amorphous In-Zn-O with In:Zn = 5:1, In atom (bonded to 6 O; 3.82 Å from the defect) at interstitial H (charge -1; as H on metal; nearest metals In at 1.8 Å, Zn at 1.9 Å, In at 2.8 Å, Zn at 2.9 Å and In at 2.9 Å) by r²SCAN (remark: such values missed their lab check, which had only other elements; a learned potential made the glass; usually not the lowest form at this charge; the sign means little, as η is near 1) → ¹¹⁵In nuclear quadrupole coupling constant (C_Q) 157 MHz, ηQ 0.98
amorphous In-Ga-O with In:Ga = 2:1, In atom (with a share of the trapped electrons; neighbours O at 2.16, 2.18, 2.25, 2.39 and 2.46 Å; nearest metal In at 2.81 Å; 3.01 Å from the defect) at interstitial H (charge -1; as a hydroxyl; nearest metals Ga at 2.4 Å, In at 2.5 Å, In at 2.6 Å, In at 2.6 Å and In at 2.9 Å) by HSE06 on r2SCAN geometries (remark: such values missed their lab check, which had only other elements; a learned potential made the glass; it may ionize in a larger cell; metals trap two of the electrons, and in HSE06 such forms are almost never as stable as charge +1) → ¹¹⁵In nuclear quadrupole coupling constant (C_Q) -231 MHz, ηQ 0.71
amorphous In-Zn-O with In:Zn = 2:1, In atom (bonded to 5 O at 2.08 to 2.25 Å), undefected host, quenched structure no. 7 by r2SCAN with semicore states (remark: such values missed their lab check, which had only other elements; a learned potential made the glass) → ¹¹⁵In nuclear quadrupole coupling constant (C_Q) 187 MHz